First-principles data

Within HSE06, Mg-V co-doped wurtzite AlN with 4.17% Mg and 2.08% V on the cation sites (stress-free, one quasi-random Al45Mg2VN48 cell) (remark: this method missed its lab check) is found to have a calculated band-gap energy (counting any defect levels) of 2.95 eV. Ir(C2H4) adsorbed on Ir(211) was studied in rev-vdW-DF2, where its net Bader charge of the adsorbate equals 0.09 e, its ΔΦ (after minus before adsorption) at one adsorbate per 1.09 nm² equals -0.51 eV and its top harmonic vibrational frequency of the adsorbed species equals 3107 cm⁻¹. The reaction O-H* + SiMe3(NMe2) → O-SiMe2(NMe2)* + CH4 (first ligand exchange) on amorphous SiO2 with 4.1 OH per nm² (1.45 nm² cell) was studied in r²SCAN+rVV10 (remark: this method missed its lab check on barriers; a higher saddle may lie on the way; a lower path may exist; one patch of a glass that a learned potential made), where its forward reaction barrier from the adsorbed state equals 1.85 eV, its transition-state energy relative to the separated reactants equals 0.76 eV, its activation energy of the reverse reaction starting from the adsorbed products equals 2.80 eV and its energetic span of the reaction path, desorption included (largest rise from any state to a later one) equals 1.85 eV. Within r²SCAN-D4/SMD//B3LYP-D4, the aqueous oxidation of the Ge-Si bond of Ge(SiH3)(OH)2-SiH3 (a cluster model of SiGe) by peracetic acid with HF (3 further explicit waters, etchant at 1 mol/L, its parts already together, multistep oxidation) (remark: this method missed its lab check; the change with temperature is unreliable; ωB97M-V's barriers for Ge and SiGe are far above those from measured etch rates) is found to have a log10 of the Eyring rate constant per bond (s⁻¹) at 80 °C and 1 M preassociated etchant of 0.3. Within r²SCAN+rVV10, MoF6 adsorbed on amorphous Si3N4 film surface with NH2 and NH site densities of 4.3 and 4.3 nm⁻², respectively (1.16 nm² cell) (remark: not checked against measurements; one patch of a glass that a learned potential made; the slab has a lower form) is found to have a molecular adsorption energy, E(surface + molecule) − E(surface) − E(molecule) of -1.23 eV. cyclo-CH2CH2CH2CH2CH2 adsorbed on Ni(111) was studied in rev-vdW-DF2, where its zero-point energy change on adsorption (ΔZPE) equals -0.05 eV, its net Bader charge of the adsorbate equals -0.02 e, its ΔΦ (after minus before adsorption) at one adsorbate per 0.85 nm² equals -0.58 eV and its top harmonic vibrational frequency of the adsorbed species equals 2992 cm⁻¹. An O atom (neighbours Zn at 1.90 Å (which has 4 O), In at 2.07 Å (4 O), In at 2.08 Å (5 O); 2.93 Å from the defect) at interstitial H (charge -1; as H on metal; nearest metals In at 1.8 Å, Ga at 3.0 Å, Ga at 3.0 Å, In at 3.0 Å and Zn at 3.1 Å) in amorphous InGaZnO4 of low density (4.75 g/cm³) was studied in r²SCAN (remark: such values missed their lab check; a learned potential made the glass; usually not the lowest form at this charge), where its ¹⁷O NMR quadrupolar coupling parameter C_Q equals 3.81 MHz and its quadrupolar asymmetry parameter ηQ equals 0.56. Within DLPNO-CCSD(T)/CBS//B3LYP-D4 plus ωB97M-V/SMD solvation, the aqueous cleavage of the Si-Sb bond of SiH2(OH)-SbH2 (a cluster model of antimony-doped silicon) by water (3 further explicit waters, in pure water, direct path with no adduct) (remark: this method missed its lab check) is found to have a free energy of the pre-reaction complex with respect to the isolated reactants at 25 °C of 17.4 kJ mol⁻¹, a Gibbs free energy of the first transition state (Si–O formation, Si–Sb cleavage and H transfer) relative to the separated reactants at 25 °C of 69.7 kJ mol⁻¹, a ΔG(INT) relative to isolated reactants (bond cleaved, new group on central atom, T = 25 °C) of 47.1 kJ mol⁻¹, a ΔG of TS2 vs. separated reactants (H transfer, 25 °C) of 47.3 kJ mol⁻¹ and a Gibbs free energy of the product complex relative to the separated reactants at 25 °C of -58.4 kJ mol⁻¹. Within ωB97M-V//r²SCAN+rVV10, the reaction Al* + 3 HCl(g) + CO(g) → Al vacancy holding 3 H + AlCl3(CO)(g) at a top Al atom (originally bonded to 3 O) on bare amorphous Al2O3 (1.11 nm² cell) (remark: not checked against measurements; one patch of a glass that a learned potential made) is found to have an overall energy of reaction per atom etched of -2.43 eV. Within r²SCAN, an H atom (of a hydroxyl; nearest O at 0.968 and 2.67 Å; its O has In at 2.13 Å (which has 4 O), In at 2.39 Å (6 O), In at 2.57 Å (6 O)) at interstitial H (charge +1; as a hydroxyl; nearest metals In at 2.6 Å, In at 2.8 Å, In at 2.8 Å, In at 3.0 Å and Ga at 3.1 Å) in a-In–Ga–Zn–O with cation ratio In:Ga:Zn = 2:1:1 (remark: such values missed their lab check, which had only other elements; a learned potential made the glass) is found to have a ²H NMR quadrupolar coupling parameter C_Q of 0.298 MHz and a quadrupolar asymmetry parameter ηQ of 0.06. Within r²SCAN+rVV10, perovskite-phase BaTiO3 ((001) film clamped to the lattice of SrMoO3, space group Cm, pseudocubic axes a ≤ b) (remark: not checked against measurements) is found to have a mean polar displacement Δ_Ti along a of 0.059 Å, a mean Ti polar displacement ⟨ub⟩ of 0.059 Å and a mean polar off-centring of titanium along the c axis of 0.162 Å. Within PBE0-D3(BJ)//ωB97X-D3(BJ), the reaction Sn(NH2)2(g) + e⁻ → Sn(NH2)(g) + NH2⁻(g) (remark: not checked against measurements) is found to have a reaction threshold energy from thermochemistry at 0 K of 2.58 eV. Within transition-state theory on PBE0-D3(BJ), the gas-phase reaction InH3 + H2S → InH2(SH) + H2 (remark: not checked against measurements; the barrier from the reactants' complex may be much higher) is found to have a lg(k′/s⁻¹) at 200 °C and 100 Pa coreactant partial pressure, pseudo-first-order of 1.6, a lg(k′/s⁻¹) at 300 °C and 100 Pa coreactant partial pressure, pseudo-first-order of 2.0 and a lg(k′/s⁻¹) at 400 °C and 100 Pa coreactant partial pressure, pseudo-first-order of 2.3. Within r²SCAN, an O atom (bonded to 2 In, 1 Ga and 1 Zn; 3.45 Å from the defect) at an O vacancy (charge 0; the missing O was bonded to 3 In and 1 Zn; nearest metals In at 1.9 Å, In at 2.0 Å, In at 2.4 Å, Zn at 2.7 Å and Ga at 3.6 Å) in a-In–Ga–Zn–O with cation ratio In:Ga:Zn = 4:1:1 (remark: not checked against measurements; a learned potential made the glass; it may ionize in a larger cell; with the core hole its sign may differ) is found to have an O 1s binding energy shift in the initial-state approximation, relative to the O mean in the pristine film of 0.36 eV and an O 1s binding energy shift in the initial-state approximation, relative to the same atom without the defect of 0.00 eV. Within r²SCAN+rVV10//rev-vdW-DF2, the reaction cyclo[CH2CH2CH2CH2CH]* → cyclo[CH2CH2CH2CHCH]* + H* on N-terminated ε-TaN(10-11) (remark: not checked against measurements) is found to have a reaction energy relative to isolated adsorbed species, without coadsorbate interactions of -0.84 eV. Within r²SCAN, La on Hf's site next to interstitial H in monoclinic HfO2 (space group P21/c) (net spin 1 μB at charge -1 and 0 μB at charge -2, in a metastable form at charge -1) (remark: one charge is never the lowest (negative U)) is found to have an offset ΔQ of the potential energy curve minima for charge states -1 and -2 of 5.03 amu^½ Å and a largest atomic displacement between the -1 and -2 charge states of 0.59 Å.